r²SCAN+D4 gives the (100) face of In5GaSb6 (C2) (film thickness 6.8 Å) a calculated band gap of 0.51 eV.

HLE16 gives the (010) surface of Ga3Al3Sb2PAs3 (Cm) (6.1 Å film) a calculated band gap of 1.19 eV.

HSE06 hybrid DFT gives the (010) surface of Cs2Al2P2S (C2/m) (7.9 Å film) a calculated band gap of 2.39 eV.

r2SCAN meta-GGA gives Rb6Na2Au4Bi3Sb (Cm) a calculated band gap of 0.91 eV.

HSE06 hybrid DFT predicts that the (100) surface of Ba2CaS3 (Immm) (8.6 Å film) has a calculated band gap of 3.13 eV.

HSE12 predicts that AgCdPS4 (C2) has a calculated band gap of 3.50 eV.

HISS gives SrY4In5 (P4/mmm) a calculated band gap of 0.00 eV.

HISS+SOC gives Pb2HgS3 (C2/m) a calculated band gap of 1.30 eV.

r2SCAN meta-GGA predicts that La2Cu4As3 (I-4m2) has a calculated band gap of 0.00 eV.

evGW@r²SCAN predicts that Rb2MgI4 (I4/mmm) has a calculated band gap of 5.55 eV.

r²SCAN+D3(BJ) gives La2ZrScBiSb (Imm2) a calculated band gap of 0.00 eV.

DFT (PBEsol) gives the (101) surface of CaNi2Cu4 (I4/mmm) (7.6 Å film) a calculated band gap of 0.00 eV.

M06 gives Ba3CaTe2Se2 (Cmmm) a calculated band gap of 3.08 eV.

HSEsol gives Sc4AsP2Se (P4/mmm) a calculated band gap of 0.00 eV.

r²SCAN+D3(BJ)-ATM gives the (101) surface of L10 VIr (P4/mmm) (17.4 Å film) a calculated band gap of 0.00 eV.

MGGAC gives D03 Ta3W a calculated band gap of 0.00 eV.

DFT (PBEsol) predicts that AlIn3Ga6P10 (P1) has a calculated band gap of 1.37 eV.

HSE06 hybrid DFT gives the (100) face of GaAl4N5 (I-4) (film thickness 10.4 Å) a calculated band gap of 1.87 eV.

HSE06 hybrid DFT gives the (110) face of HfNiGe (F-43m) (film thickness 12.3 Å) a calculated band gap of 0.38 eV.

DFT (PBEsol) predicts that InSnO2 (C2/m) has a calculated band gap of 0.00 eV.

MS0 predicts that In2GaAlO6 (R-3) has a calculated band gap of 2.44 eV.

HSE06 hybrid DFT gives Cd2Zn3S3Se2 (Imm2) a calculated band gap of 2.13 eV.

WC gives the (100) face of ScAu3 (Pmmn) (film thickness 4.8 Å) a calculated band gap of 0.00 eV.

HSE06 hybrid DFT gives the (11-20) surface of PtPd (P-6m2) (9.5 Å film) a calculated band gap of 0.00 eV.